Calculated properties

Crystal  Case  Method  Remark  Mean C-Mo bond length to the surface [angstrom]  Mean S-Mo bond length to the surface [angstrom]  Bader charge of the largest adsorbed moiety of a molecule, averaged over the molecules [e]  Dipole moment change per cell with respect to the uninhibited surface (positive end outward = positive) [e Å]
clean molybdenum (110) surface  full inhibitor layer of thiophene (bound by thiophene → C4H4S*), supercell area 1.54 nm², surface density 2.6 molecules per nm²  r²SCAN+rVV10  a denser layer of further products may form  2.32  2.46  -1.70  0.81